First-principles data

HSE06 hybrid DFT predicts that CdCu4HgI8 (space group Amm2) has a volume of 34 Å³ per atom.
r2SCAN meta-GGA gives Zr2InN (space group P63/mmc) a volume of 17 Å³ per atom.
r2SCAN meta-GGA predicts that BeP2 (space group P21/c) (biaxially strained by +0.5% in the (010) plane) has a volume of 16 Å³ per atom.
DFT (PBEsol) predicts that L10-ordered GaMn (remark: not the ground state) has a volume of 13 Å³ per atom.
DFT (PBEsol) gives Bi2LiNbO6 (space group P21/c) a volume of 13 Å³ per atom.
r2SCAN meta-GGA predicts that CHf4NZr4 (space group C2/m) has a volume of 19 Å³ per atom.
DFT (PBEsol) gives As2B5N3 (space group Cm) (biaxially strained by +1% in the (001) plane) a volume of 9 Å³ per atom.
HSE06 hybrid DFT gives Ba2TlNbO6 (space group C2/m) a volume of 15 Å³ per atom.
r2SCAN meta-GGA gives B6LaPt12 (space group R-3m) a volume of 15 Å³ per atom.
WC predicts that CoRhTaZn (space group F-43m) has a volume of 14 Å³ per atom.
DFT (PBEsol) gives anti-Ruddlesden–Popper Bi2Ca4O (biaxially strained by +3% in the (100) plane) a volume of 27 Å³ per atom.
PBEsol+D3(BJ) predicts that CaCdOS (space group P63mc) has a volume of 19 Å³ per atom.
r2SCAN meta-GGA predicts that AgBaZn6 (space group P4/mmm) has a volume of 21 Å³ per atom.
r2SCAN meta-GGA predicts that Ga2SiGeO6 (space group P31m) (at 9 GPa) has a volume of 11 Å³ per atom.
AM05 predicts that Ga2STe (space group P4/mmm) has a volume of 22 Å³ per atom.
r2SCAN meta-GGA gives C3Sc4 (space group I-43d) (biaxially strained by +1% in the (001) plane) a volume of 14 Å³ per atom.
DFT (PBEsol) predicts that F6RuY (space group R-3m) has a volume of 11 Å³ per atom.
r2SCAN+D3(BJ) predicts that Al7InP8 (space group P-3m1) has a volume of 16 Å³ per atom.
HSE06 hybrid DFT gives CuGaNi2 (space group P4/mmm) a volume of 11 Å³ per atom.
r2SCAN meta-GGA gives AlRu12Si3 (space group P4/mmm) a volume of 13 Å³ per atom.
PET-MAD-S 1.6+D3(BJ) (machine-learned potential) gives Ag2MgSnTe4 (space group Aem2) a volume of 33 Å³ per atom.
DFT (PBEsol) predicts that CoGeNi3Si (space group P3m1) (P = 6 GPa) has a volume of 11 Å³ per atom.
r2SCAN+D3(BJ) gives SnTe4Zr (space group Cmc21) a volume of 32 Å³ per atom.
r2SCAN meta-GGA predicts that Cs2SiZn (space group Cmcm) (biaxially strained by -3% in the (001) plane) has a volume of 37 Å³ per atom.